Computed values

SiHCl3* → SiCl3* + H* on Cl-precovered, Si-terminated NiSi2(111) (8.7 Cl/nm²), surface cell area 1.15 nm² / harmonic transition-state theory on RPBE//rev-vdW-DF2 (remark: the surface itself rearranges; the barrier may be too high, as the path starts above the reactants' lowest state; the layer rearranges into a higher form than its reference, and a lower one may exist; may be too fast, as any rise to the separated fragments isn't counted; the reactant is unbound in this method, so this means little) / log10 of the forward rate constant in s⁻¹ (200 °C) -25.2 / log10 of the forward rate constant in s⁻¹ (300 °C) -18.6 / log10 of the forward rate constant in s⁻¹ (400 °C) -13.9
CH3OH* → CH2OH* + H* on Rh(211) precovered with 2.8 CH2CHCH2/nm², surface cell area 1.07 nm² / harmonic transition-state theory on r2SCAN+rVV10//rev-vdW-DF2 (remark: the same calculation in rev-vdW-DF2 missed its lab check on clean surfaces' barriers; the slab's lower magnetic state isn't used) / log10 of the forward rate constant in s⁻¹ (200 °C) 6.5 / log10 of the forward rate constant in s⁻¹ (300 °C) 7.6 / log10 of the forward rate constant in s⁻¹ (400 °C) 8.3 / log10 of the backward rate constant in s⁻¹ (300 °C, per site at unit coverages) 6.2
the reaction Al(C2H5)(Cp)* → Al(C2H5)* + (Cp)* on Al/Ru-terminated RuAl(110) / harmonic transition-state theory on r2SCAN+rVV10//rev-vdW-DF2 (remark: the same calculation in rev-vdW-DF2 missed its lab check on barriers; an adsorbate's ring lies on the surface, and has nearly left its metal; the slab's lower magnetic state isn't used) / log10 of the forward rate constant in s⁻¹ (200 °C) 11.6 / log10 of the forward rate constant in s⁻¹ (300 °C) 11.9 / log10 of the forward rate constant in s⁻¹ (400 °C) 12.1
the reaction Sc(Me-amd)Cp2* → Sc(Me-amd)(Cp)* + (Cp)* on Al/Sc-terminated Al3Sc(111) precovered with 6.9 H per nm², 2.03 nm² cell, Me-amd: N,N'-dimethylacetamidinate / harmonic transition-state theory on optB88-vdW//rev-vdW-DF2 (remark: the same calculation in rev-vdW-DF2 missed its lab check on clean surfaces' barriers; the search may have missed a lower arrangement of the layer; the barrier may be far too high, as the top wasn't joined to the reactant; no saddle, as the path falls straight to the products; may be too fast, as any rise to the separated fragments isn't counted) / log10 of the forward rate constant in s⁻¹ (200 °C) 3.8 / log10 of the forward rate constant in s⁻¹ (300 °C) 5.1 / log10 of the forward rate constant in s⁻¹ (400 °C) 5.9
Al(CH3)2Cl(ads) → Al(CH3)2(ads) + Cl(ads) over Cl-precovered (7.8 per nm²) Al/Ir-terminated IrAl(110), surface cell area 1.02 nm² / harmonic transition-state theory on rev-vdW-DF2 (remark: this method missed its lab check on clean surfaces' barriers; the surface itself rearranges; the layer rearranges into a higher form than its reference, and a lower one may exist; an adsorbed state may be short-lived; it may split as it lands; no saddle was found on the path; may be too fast, as any rise to the separated fragments isn't counted; the reactant is unbound in this method, so this means little) / log10 of the forward rate constant in s⁻¹ (200 °C) 4.8 / log10 of the forward rate constant in s⁻¹ (300 °C) 6.5 / log10 of the forward rate constant in s⁻¹ (400 °C) 7.7
reaction Co(cyclo[C(CHCH3)CHCHCHCH])(EtCp)* → Co(EtCp)* + cyclo[C(CHCH3)CHCHCHCH]* on Co(0001) / harmonic transition-state theory on RPBE//rev-vdW-DF2 (remark: an adsorbate's ring lies on the surface, and has nearly left its metal) / log10 of the forward rate constant in s⁻¹ (200 °C) 1.6 / log10 of the forward rate constant in s⁻¹ (300 °C) 3.6 / log10 of the forward rate constant in s⁻¹ (400 °C) 5.0
surface reaction SiH2N(C(CH3)(NCH3))(CH3)(ads) → Me-amd(ads) + SiH2(ads) on CoSi2(110) (Co/Si termination), Me-amd: N,N'-dimethylacetamidinate / harmonic transition-state theory on r2SCAN+rVV10//rev-vdW-DF2 (remark: the same calculation in rev-vdW-DF2 missed its lab check on barriers) / log10 of the forward rate constant in s⁻¹ (200 °C) 7.7 / log10 of the forward rate constant in s⁻¹ (300 °C) 8.7 / log10 of the forward rate constant in s⁻¹ (400 °C) 9.4 / log10 of the backward rate constant in s⁻¹ (300 °C, per site at unit coverages) 5.7
reaction Ni(Me-amd)2* → Ni(CH3NC(CH3)NCH2)(Me-amd)* + H* on Ni/Si-terminated NiSi(111) precovered with 5.2 Cl per nm², 1.54 nm² cell, Me-amd: N,N'-dimethylacetamidinate / harmonic transition-state theory on r2SCAN+rVV10//rev-vdW-DF2 (remark: the same calculation in rev-vdW-DF2 missed its lab check on clean surfaces' barriers; the layer rearranges into a higher form than its reference, and a lower one may exist; the search may have missed a lower arrangement of the layer; may be too fast, as any rise to the separated fragments isn't counted) / log10 of the forward rate constant in s⁻¹ (200 °C) 3.4 / log10 of the forward rate constant in s⁻¹ (300 °C) 5.1 / log10 of the forward rate constant in s⁻¹ (400 °C) 6.3 / log10 of the reaction probability per collision from the gas (300 °C, if the layer doesn't block it) 0.0
reaction HfCp2NCl* + H* → HfCp2N* + HCl* on Hf/N-terminated HfN(100) / harmonic transition-state theory on RPBE//rev-vdW-DF2 (remark: a much lower path may exist; only an estimate, as no saddle converged; a reactant or product has no intact minimum) / log10 of the forward rate constant in s⁻¹ (200 °C, per site at unit coverages) -24.4 / log10 of the forward rate constant in s⁻¹ (300 °C, per site at unit coverages) -17.7 / log10 of the forward rate constant in s⁻¹ (400 °C, per site at unit coverages) -13.1
AlH(CH3)2I* → Al(CH3)2I* + H*, Al/Cu-terminated η2-CuAl(001), axes b < c < a / harmonic transition-state theory on r2SCAN+rVV10//rev-vdW-DF2 (remark: the same calculation in rev-vdW-DF2 missed its lab check on barriers; the barrier may be too low, as DFT didn't follow the whole path) / log10 of the forward rate constant in s⁻¹ (200 °C) 5.6 / log10 of the forward rate constant in s⁻¹ (300 °C) 6.7 / log10 of the forward rate constant in s⁻¹ (400 °C) 7.5 / log10 of the backward rate constant in s⁻¹ (300 °C, per site at unit coverages) 7.0
(CH3)3CNH2* → (CH3)3CNH* + H* on Mo(110) precovered with 10.7 CO/nm², surface cell area 1.12 nm² / harmonic transition-state theory on rev-vdW-DF2 (remark: this method missed its lab check on clean surfaces' barriers; may be too fast, as any rise to the separated fragments isn't counted) / log10 of the forward rate constant in s⁻¹ (200 °C) -1.2 / log10 of the forward rate constant in s⁻¹ (300 °C) 0.8 / log10 of the forward rate constant in s⁻¹ (400 °C) 2.2 / log10 of the reaction probability per collision from the gas (300 °C, if the layer doesn't block it) -11.9
elementary step *N2O → *N2 + *O on Ru(0001) in the presence of 1.9 adsorbed MeCp per nm², surface cell area 1.59 nm² / harmonic transition-state theory on optB88-vdW//rev-vdW-DF2 (remark: the same calculation in rev-vdW-DF2 missed its lab check on clean surfaces' barriers) / log10 of the forward rate constant in s⁻¹ (200 °C) 12.1 / log10 of the forward rate constant in s⁻¹ (300 °C) 12.3 / log10 of the forward rate constant in s⁻¹ (400 °C) 12.4 / log10 of the backward rate constant in s⁻¹ (300 °C, per site at unit coverages) -12.9 / log10 of the reaction probability per collision from the gas (300 °C, if the layer doesn't block it) 0.0
Ni(CH2CHCH2)2* → Ni(CH2CHCH2)(CH2CHCH)* + H* over Ni-terminated δ-Ni2Si(100) (axes b < a < c) in the presence of 5.7 Cl per nm², surface cell area 1.05 nm² / harmonic transition-state theory on r2SCAN+rVV10//rev-vdW-DF2 (remark: the same calculation in rev-vdW-DF2 missed its lab check on clean surfaces' barriers; may be too fast, as any rise to the separated fragments isn't counted) / log10 of the forward rate constant in s⁻¹ (200 °C) 3.1 / log10 of the forward rate constant in s⁻¹ (300 °C) 4.9 / log10 of the forward rate constant in s⁻¹ (400 °C) 6.1 / log10 of the reaction probability per collision from the gas (300 °C, if the layer doesn't block it) 0.0
the reaction AlI2* → AlI* + I* on Al-terminated D023-ZrAl3(110) / harmonic transition-state theory on r2SCAN+rVV10//rev-vdW-DF2 (remark: the same calculation in rev-vdW-DF2 missed its lab check on barriers) / log10 of the forward rate constant in s⁻¹ (200 °C) 10.6 / log10 of the forward rate constant in s⁻¹ (300 °C) 10.9 / log10 of the forward rate constant in s⁻¹ (400 °C) 11.1 / log10 of the backward rate constant in s⁻¹ (300 °C, per site at unit coverages) 10.9
Ti(CH3)Cl3* + Si* → Ti(CH3)Cl2* + SiCl* on the Si/Ti-terminated Ti5Si3(0001) surface / harmonic transition-state theory on optB88-vdW//rev-vdW-DF2 (remark: the same calculation in rev-vdW-DF2 missed its lab check on barriers; the program warned about an electronic state; the barrier may be too low, as DFT didn't follow the whole path) / log10 of the forward rate constant in s⁻¹ (200 °C, per site at unit coverages) 4.4 / log10 of the forward rate constant in s⁻¹ (300 °C, per site at unit coverages) 5.9 / log10 of the forward rate constant in s⁻¹ (400 °C, per site at unit coverages) 6.9 / log10 of the backward rate constant in s⁻¹ (300 °C, per site at unit coverages) 1.4
reaction Al(dmap)(CH3)2* → Al(CH3)2* + dmap* on Ni(111), dmap: 1-dimethylamino-2-propoxide / harmonic transition-state theory on rev-vdW-DF2 (remark: this method missed its lab check on barriers; a pose with a barely broken bond is lower; only an estimate, as no saddle converged; further bonds break past the saddle) / log10 of the forward rate constant in s⁻¹ (200 °C) 1.2 / log10 of the forward rate constant in s⁻¹ (300 °C) 3.1 / log10 of the forward rate constant in s⁻¹ (400 °C) 4.5